crystal & symmetry & theory & net moment [μB per atom] \\
\hline
CaLa$_{3}$Al$_{6}$Th$_{4}$Si$_{6}$O$_{10}$ & R3m, #160 & DFT (r2SCAN) & 0.0 \\
BaSn$_{3}$ & P6$_{3}$/mmc, #194 & DFT (r2SCAN) & 0.0 \\
Sc$_{2}$ZrN$_{2}$ & Immm, #71 & DFT (r2SCAN) & 0.0 \\
BaZn2O3 & Immm & hybrid DFT (HSE06) & 0.0 \\
Ag2SiP2 & I-42d & DFT (r2SCAN) & 0.0 \\
fluorite CdF$_{2}$ & - & DFT (r2SCAN) & 0.0 \\
Ba$_{8}$AgP$_{5}$ & P222$_{1}$, #17 & DFT (r2SCAN) & 0.0 \\
infinite-layer SrFeO2 & P4/mmm & r2SCAN+U & 0.0 \\